DFT results

When the band of the O-H stretch of hydrogen-bonded OH bonded to Hf and Si (one mode per cell) at the reacting site before the step O-HfCl3* + H → O-HfCl2* + HCl (earlier: HfCl4 binds at O-H and loses Cl as HCl) on hydroxylated α-cristobalite SiO2(101) (single silanols, 4.9 OH/nm²) (1.6 nm² cell) is calculated with rev-vdW-DF2 (remark: such values missed their lab check in r2SCAN+rVV10), the harmonic wavenumber is 3392 cm-1. When the (V_Y + N_O) complex in cubic yttria [Ia-3] (charge +1, C1 symmetry, local vibrational mode: the highest of 3 found about its light atoms) is calculated with RPBE at r²SCAN's lattice (remark: its lab check passed, but had no case like this; the defect has a further local mode, which wasn't calculated), the harmonic wavenumber is 1023 cm-1. We ran HSE06 at r²SCAN's lattice on P on In's site next to a vacancy of In in zinc-blende InP [F-43m] (charge -1, Cs symmetry, local vibrational mode: the 2nd highest of 10 found about its light atoms) (remark: further local modes may be missing) and found that its harmonic wavenumber (64-site cell, one k-point) is 382 cm-1. When the band of the skeletal bend at CH bonded to two C (the 3rd highest in wavenumber of 3 such; one mode per cell) at the reacting site after the step N-H* + SiPh(OMe)3 → N-SiPh(OMe)2* + MeOH on (0001) face of beta-Si3N4 carrying 6.0 NH2 sites and 6.0 NH sites per nm² (1.5 nm² cell) is calculated with r²SCAN+rVV10 (remark: such values missed their lab check in r2SCAN+rVV10; the product may have lower forms; less sure, as it couples to atoms that were held), the harmonic wavenumber is 395 cm-1 and the harmonic wavenumber with D in place of H is 342 cm-1. When N on O's site next to Sc on Hf's site in HfZrO4 [Pc] (polar orthorhombic phase, Hf and Zr in alternate (001) planes, charge +2, at a 3-fold site of O, C1 symmetry, local vibrational mode: the only one) is calculated with HSE06 at r²SCAN's lattice (remark: its lab check passed, but had no case like this), the harmonic wavenumber is 991 cm-1. When a Li_In center in c-indium(III) oxide (charge 0, C2 symmetry, local vibrational mode: the highest of 3, mainly a stretch of O-O) is calculated with HSE06 at r²SCAN's lattice (remark: its lab check passed, but had no case like this), the harmonic wavenumber (80-site cell, one k-point) is 896 cm-1. When the band of the rock of CH2 bonded to C and Ir (mixed with the rock of CH3 bonded to C; one mode per cell) at the reacting site after the step ZnEt2 → ZnEt* + Et* on pristine Ir(111) (1.0 nm² cell) is calculated with DFT (PBEsol) (remark: such values missed their lab check in r2SCAN+rVV10; the product may have lower forms), the harmonic wavenumber is 631 cm-1. When the (P_Si + F_O) complex in hafnon (hafnium silicate) (charge -4, C1 symmetry, local vibrational mode: the 2nd highest of 3, mostly of atoms other than the defect's P and F, in a phonon gap) is calculated with RPBE at r²SCAN's lattice (remark: its lab check passed, but had no case like this; may lie within the host's longitudinal optical band), the harmonic wavenumber is 695 cm-1. When the (C_Si + B_Si) complex in zinc-blende silicon carbide (3C polytype, charge 0, Cs symmetry, local vibrational mode: the 6th highest of 6, mostly of atoms other than the defect's C and B, in a phonon gap) is calculated with r2SCAN meta-GGA (remark: its lab check passed, but had no case like this), the harmonic wavenumber is 662 cm-1 and the harmonic wavenumber (¹³C in place of ¹²C at the defect's C) is 661 cm-1. We ran r²SCAN+rVV10 on the band of the O-H stretch of hydrogen-bonded OH bonded to Ga and In (the higher in wavenumber of 2 such; one mode per cell) at the reacting site after the step O-H* + MoO2Cl2 → O-MoO2Cl* + HCl on amorphous InGaZnO4 with 6.9 OH per nm² (1.2 nm² cell) (remark: such values missed their lab check in r2SCAN+rVV10; one small patch, and a learned potential made the glass; the product may have lower forms) and found that its harmonic wavenumber is 3409 cm-1 and its harmonic wavenumber with D in place of H is 2486 cm-1. We ran RPBE at r²SCAN's lattice on a Na_Ga center in wurtzite gallium nitride (charge +1, C3v symmetry, local vibrational mode: the 3rd highest of 3, mostly of atoms other than the defect's Na, in a phonon gap) (remark: its lab check passed, but had no case like this; the ground state's spin is unsure) and found that its harmonic wavenumber is 455 cm-1. We ran rev-vdW-DF2 on the band of the Ru-F stretch of F bonded to Mo and Ru (mixed with the antisymmetric Mo-F stretch of F bonded to Mo and Ru; 3 modes per cell) at the reacting site after the step MoF6 → MoF5* + F* on bare Ru(0001) (1.0 nm² cell) (remark: such values missed their lab check in r2SCAN+rVV10; the product may have lower forms) and found that its harmonic wavenumber (intensity-weighted mean) is 333 cm-1. We ran DFT (PBEsol) on the band of the antisymmetric C-H stretch of CH3 bonded to Si (5 modes per cell) at the reacting site after the step SiMe3Cl → SiMe3* + Cl* on adsorbate-free (-111) face of monoclinic-phase HfO2 (1.3 nm² cell) (remark: such values missed their lab check in r2SCAN+rVV10; the product may have lower forms) and found that its harmonic wavenumber (intensity-weighted mean) is 3030 cm-1. We ran r²SCAN+rVV10 on the band of the in-plane vibration of H bonded to three Mo (mixed with the up-and-down vibration of H bonded to three Mo; the lower in wavenumber of 2 such; one mode per cell) at the reacting site after the step Et* → CH2=CH2* + H* (earlier: Et is adsorbed alone) on pristine Mo(110) (1.1 nm² cell) (remark: such values missed their lab check in r2SCAN+rVV10; the product may have lower forms) and found that its harmonic wavenumber is 815 cm-1 and its harmonic wavenumber with D in place of H is 578 cm-1. We ran r2SCAN meta-GGA on the (H_i + H_i) complex in zinc-blende gallium phosphide (charge 0, D2d symmetry, local vibrational mode: the 3rd highest of 3, mainly a rattling of the whole H2 molecule) and found that its harmonic wavenumber is 662 cm-1, its harmonic wavenumber (64-site cell, one k-point) is 673 cm-1 and its harmonic wavenumber (D in place of H at both of the defect's H) is 481 cm-1. When the (V_Si + B_Ge) complex in zinc-blende SiGe [F-43m] (an ordered alloy, charge 0, C3v symmetry, local vibrational mode: the 3rd highest of 3, 2-fold degenerate, in a phonon gap) is calculated with r2SCAN meta-GGA (remark: its lab check passed, but had no case like this; a nearby empty level may soften the modes too much; may depend on the cell's size and k-points), the harmonic wavenumber is 274 cm-1 and the harmonic wavenumber (¹⁰B in place of ¹¹B at the defect's B) is 276 cm-1. We ran r2SCAN meta-GGA on N on O's site next to N on O's site in rutile GeO2 [P42/mnm] (charge +2, C1 symmetry, further mode above the host's phonon bands: the 2nd highest of 2, largest on an O with 3 Ge as neighbours) and found that its harmonic wavenumber is 906 cm-1. We ran RPBE at r²SCAN's lattice on the (Si_La + Ge_La) complex in A-type lanthana (charge 0, C1 but nearly Cs symmetry, local vibrational mode: the highest of 4 found about its light atoms, mainly a stretch of O-Si) (remark: its lab check passed, but had no case like this) and found that its harmonic wavenumber is 872 cm-1. We ran rev-vdW-DF2 on the band of the scissor of SnH2 bonded to Ge (one mode per cell) at the reacting site after the step SnH4(g) → SnH3* + H* (at neighbouring atoms of two dimers in one row (bare Si and bare Ge)) on clean Si(001)-2×1 (2.4 nm² cell) (remark: the product may have lower forms) and found that its harmonic wavenumber is 652 cm-1. We ran r²SCAN+rVV10 on the band of the bend of SiH bonded to two Ge and Si (the lower in wavenumber of 2 such; one mode per cell) at the reacting site before the step H* + H* → H2(g) (at neighbouring atoms of two dimers in one row (Si-H and Si-H)) on otherwise clean Si0.25Ge0.75(001)-2×1 (2.5 nm² cell) and found that its harmonic wavenumber is 571 cm-1 and its harmonic wavenumber with D in place of H is 422 cm-1. We ran rev-vdW-DF2 on the band of the N-C stretch of CH3 bonded to N (mixed with the C-C stretch of CH3 bonded to C; rock of CH3 bonded to C; one mode per cell) at the reacting site after the step Ge-H* + Hf(NEtMe)4 → Ge-NEtMe* + HfH(NEtMe)3 on (2×1)-reconstructed Ge(100) surface with each dimer atom capped by a single H (1.3 nm² cell) (remark: the product may have lower forms) and found that its harmonic wavenumber is 974 cm-1. When the band of the symmetric Rh-O stretch of O bonded to C and three Rh (mixed with the skeletal bend at Rh bonded to O and 9 Rh; one mode per cell) at the reacting site before the step OMe* + H* → MeOH (earlier: MeOH dissociates at a bond to H) on pristine Rh(111) (1.0 nm² cell) is calculated with DFT (PBEsol) (remark: such values missed their lab check in r2SCAN+rVV10), the harmonic wavenumber is 321 cm-1. When the (Cu_i + C_O) complex in alpha-aluminum oxide [R-3c] (charge 0, C1 symmetry, local vibrational mode: the highest of 2) is calculated with RPBE at r²SCAN's lattice (remark: its lab check passed, but had no case like this), the harmonic wavenumber is 963 cm-1. We ran RPBE at r²SCAN's lattice on Ge on C's site next to interstitial C in C [Fd-3m] (charge +1, C1 but nearly Cs symmetry, local vibrational mode: the 2nd highest of 3 found about its light atoms) and found that its harmonic wavenumber is 1652 cm-1.